First-principles data

metal–insulator–metal stack (P42/nmc ZrO$_{2}$ (100) film, TiN (111) electrodes with Ti termination, short-circuited), 8 cation planes thick, clamped to the polar phase's lattice, pseudocubic indices, fourfold axis in the plane along the polar phase's long axis, rock-salt TiN strained to fit the film, abrupt single-domain model
functional: RPBE on r2SCAN+rVV10 geometries
remark: not checked against measurements; a band edge is near the Fermi level in r2SCAN+rVV10, so carriers may spill into the film
part of the energy relative to the polar capacitor that comes from the two interfaces and the field: -0.33 J/m²

a-In–Ga–Zn–O with cation ratio In:Ga:Zn = 5:1:6, O atom (bonded to 1 In and 2 Zn; 3.16 Å from the defect) at interstitial H (charge -1; as a hydroxyl; nearest metals Zn at 2.5 Å, In at 2.6 Å, In at 2.6 Å, Ga at 2.7 Å and Zn at 2.9 Å)
functional: LAK on r2SCAN geometries
remark: such values missed their lab check; a learned potential made the glass; it may ionize in a larger cell; metals trap two of the electrons, and in HSE06 such forms are almost never as stable as charge +1
quadrupole coupling C_Q of ¹⁷O: 4.93 MHz

gas-phase reaction MnCp2 + NH3 → MnCp(NH2) + CpH
functional: ωB97M(2)//PBE0-D3(BJ)
remark: not checked against measurements; the saddle lies below the separated products; a ground state's spin is unsure; the barrier from the reactants' complex may be much higher
activation enthalpy at 298 K (one step, from separated reactants): 75.6 kJ/mol

a-SiO$_{2}$ surface, OH coverage 4.1 nm⁻², etch step (*O)2SiF(OH) + H2O(g) → (*O)SiF(OH)2 + *OH (H2O breaking the Si-O back bond), starting geometry around one Si atom: Si-F bond of 1.59 Å, Si-O bonds of 1.59, 1.61 and 1.63 Å, in a cell of 1.45 nm²
functional: transition-state theory on rev-vdW-DF2//r2SCAN+rVV10
remark: r2SCAN+rVV10 missed its lab check on barriers; one patch of a glass that a learned potential made; one site of one small amorphous model; the reference surface relaxed to a lower form; the surface is metastable, as it has a lower form
log10 of the rate of crossing the barrier in s⁻¹ (from the gas at 1 Torr, per free site, 250 °C): -4.8
log10 of the rate of crossing the barrier in s⁻¹ (from the gas at 1 Torr, per free site, 600 °C): -2.1
log10 of the rate constant of crossing the barrier in s⁻¹ (from the adsorbed state, 25 °C): -10.6
log10 of the rate constant of crossing the barrier in s⁻¹ (from the adsorbed state, 250 °C): -1.0
log10 of the rate constant of crossing the barrier in s⁻¹ (from the adsorbed state, 600 °C): 4.2

CCC(ads) on NiAl(110) with Al/Ni termination
functional: r2SCAN+rVV10//rev-vdW-DF2
remark: the same calculation in rev-vdW-DF2 missed its lab check
formation energy (against CH4(g) and H2(g)): 6.54 eV

second transition state in the aqueous cleavage of the B-N bond of B(NH2)(OH)-NHB(NH2)2 (a cluster model of boron nitride) by F⁻, 3 further explicit waters, etchant at 1 mol/L, associative path; at this point: H transfer
functional: ωB97M-V/SMD//B3LYP-D4
B-N Wiberg bond order (bond to the leaving group): 0.69
intrinsic atomic orbital charge on the central B: 0.87 e
intrinsic atomic orbital charge on the leaving N: -0.82 e

hexagonal lanthanum oxide, C-on-La substitution (CLa), charge +3, spin 1, about C1 symmetry, nucleus: O with 5 La at 2.70 to 2.79 Å and 2 O at 2.94 to 2.99 Å, with the most spin
functional: r2SCAN on HSE06 geometries
remark: a lower, rearranged state exists; not fully relaxed; in a test radical the isotropic part was over 25% off the all-electron value
isotropic ¹⁷O hyperfine coupling a: -43.5 MHz
axial ¹⁷O hyperfine coupling b (A∥ = a + 2b): -58.9 MHz

first transition state in the aqueous cleavage of the As-O bond of As(OH)2-OAs(OH)2 (a cluster model of the native oxide of a III-V compound of As) by F⁻, 3 further explicit waters, etchant at 1 mol/L, associative path; at this point: As-F forms
functional: B3LYP-D4/C-PCM
remark: the vibrations don't confirm a saddle
As-O distance (bond to the leaving group): 1.860 Å
As-F distance (forming bond): 2.482 Å
angle between the forming bond and the bond to the leaving group: 168 degrees

one Al atom on free-standing monolayer 1H-WSe2 with two neighbouring empty Se columns, where it lands, in a periodic sheet of 77 atoms
functional: HSE06+rVV10 on r2SCAN+rVV10 geometries
highest filled level relative to the vacuum (on the atom's side): -5.35 eV
lowest empty level relative to the vacuum (on the atom's side): -4.48 eV

amorphous indium zinc oxide with an atomic In:Zn ratio of 1:1, O atom (neighbours Zn at 1.97 Å (which has 4 O), In at 2.17 Å (6 O), In at 2.17 Å (6 O), In at 2.22 Å (5 O)), non-defective cell, melt-quench realization 3, spectrum broadened by 1 eV, photon energies calibrated using the experimental ZnO peak
functional: LAK with a full core hole on r2SCAN geometries
remark: such values missed their lab check; a learned potential made the glass
onset of the O K-edge absorption (where the cross-section reaches 0.25 Mb): 531.76 eV
centroid of the O K-edge absorption (over 528 to 548 eV): 538.48 eV
peak energy of the O K-edge absorption (1st of 2 peaks): 533.9 eV
peak energy of the O K-edge absorption (2nd of 2 peaks): 539.0 eV

wurtzite GaN (P63mc), interstitial K, in the lowest form on its migration path
functional: DFT-HSE06
remark: not checked against measurements
lowest principal value of the elastic dipole (positive if it expands the crystal) (charge +1, Fermi level at the valence band top): 23.0 eV
middle principal value of the elastic dipole (positive if it expands the crystal) (charge +1, Fermi level at the valence band top): 25.0 eV
highest principal value of the elastic dipole (positive if it expands the crystal) (charge +1, Fermi level at the valence band top): 34.8 eV

bixbyite indium oxide, Si-on-In substitution neighboring a native O interstitial (Si$_{\mathrm{In}}$–O$_{\mathrm{i}}$), charge +2, spin 1/2, on the In site with 6 O at a mean 2.19 Å, about C1 symmetry, nucleus: Si with 6 O at 1.73 to 1.92 Å, part of the defect, 1.87 Å from the atom with the most spin
functional: PBEsol on HSE06 geometries
net spin on the atom (in its Voronoi cell): -0.006 electrons